DFT results

When the (111) face of vacancy-ordered double perovskite Cs₂TeBr₆ (Fm3̄m) (6.3 Å thin film) is calculated with HSE, the electron affinity (EA) is 3.4 eV.
When the (100) face of Na₂FrP (Pmmn) (7.4 Å thin film) is calculated with r²SCAN, the electron affinity (EA) is 2.6 eV.
When the (100) face of AuPb₂I₇ (P1̄) (17.3 Å thin film) is calculated with PBEsol+D3(BJ), the electron affinity (EA) is 4.8 eV.
When the (010) face of InCuSTe (Cc) (4.1 Å thin film) is calculated with r²SCAN, the electron affinity (EA) is 3.6 eV.
When the (11-20) surface of Mg2Zn3STe4 (R3m) (6.4 Å film) is calculated with GGA-PBEsol, the electron affinity (EA) is 3.6 eV.
When the (110) face of Cd₂OS (I4̄2d) (7.7 Å thin film) is calculated with vdW-DF3-opt1, the electron affinity (EA) is 5.0 eV.
When the (010) face of HgCd₂SeTe₂ (Cmc2₁) (11.7 Å thin film) is calculated with HSE12, the electron affinity (EA) is 4.0 eV.
We ran HSEsol on the (100) face of Ta₂CuO₆ (P1̄) (10.9 Å thin film) (remark: not the ground state) and found that its electron affinity (EA) is 4.2 eV.
When the neutral fluorine vacancy (site 2 of 3) in a sheet of CoAuF₆ (32-site supercell) is calculated with GGA-PBEsol (remark: doubtful), the electron affinity (EA) is 7.3 eV.
We ran GGA-PBEsol on cadmium at the gallium position (site 4 of 6) in a sheet of Ga₃SeS₂ (1 out of 18) and found that its electron affinity (EA) is 5.6 eV.
We ran MS-B86bl on selenium at the sulfur position (next to 1 Mo and 2 W) in a sheet of MoWS₂Te₂ (1 out of 12) (remark: doubtful) and found that its electron affinity (EA) is 3.2 eV.
When the (100) face of Ga₂In₃PSb₄ (Imm2) (8.8 Å thin film) is calculated with WC, the electron affinity (EA) is 3.9 eV.